- Si(100)-(2×1), with one OH and one H on each dimer, and every OH on the same side of the row, C atom (in C16H41HfN4; bonded to 3 H and C; one of 8 alike) of reacted Hf(NEt2)4 (turned into C16H41HfN4 (with H from the slab, on O)), coverage 0.42 per nm²: HSE06 ΔSCF on r2SCAN+rVV10 geometries (remark: not checked against measurements; the surface is metastable, as it has a lower form; other products may be lower) core-level C 1s binding-energy shift (relative to C bonded to 3 H and C in gaseous Hf(NEt2)4) -0.42 eV
- Si-Ge bond breaking by H2O, with assistance from NH3, in the water-solvated Si(OH)3-GeH3 cluster model of SiGe, extra explicit waters: 3, etchant: 1 M, mechanism: associative: ωB97M-V/C-PCM//B3LYP-D4 (remark: this method missed its lab check; the change with temperature is unreliable; ωB97M-V's barriers for Ge and SiGe are far above those from measured etch rates) log10 of the Eyring rate per bond in s⁻¹ (80 °C, 1 mol/L of etchant) 2.5
- Hf interstitial in a-Pd80Si20, inserted into the largest voids, then relaxed, average over sites: PBEsol on r2SCAN geometries (remark: not checked against measurements; a learned potential made the glass) solution energy (against bulk Hf) -1.71 eV
- gaseous Ir(CO)(PMe3), name: carbonyl(trimethylphosphine)iridium: binary-encounter-Bethe (BEB) theory on G0W0 levels//ωB97X-D3(BJ) (remark: not checked against measurements) total electron-impact ionization cross section at 50 eV 24.4 Å², total electron-impact ionization cross section at 70 eV 25.3 Å², total electron-impact ionization cross section at 100 eV 24.3 Å², total electron-impact ionization cross section at 200 eV 19.1 Å², total electron-impact ionization cross section at 500 eV 11.1 Å², total electron-impact ionization cross section at 1000 eV 6.72 Å²